Computed values

1. aqueous [B(C₂H₃O₂)(OH)₂] complex, trigonal planar, singlet, ligand bound by 1 carboxyl O; ligand, in any protonation state: acetate: B3LYP-D4/C-PCM with 12 explicit outer waters avg. d(B–O_carboxyl) 1.419 Å, B–O(H) bond length (avg.) 1.357 Å, number of hydrogen bonds donated to outer-sphere water molecules 1, number of HOH···solute hydrogen bonds from the outer waters 3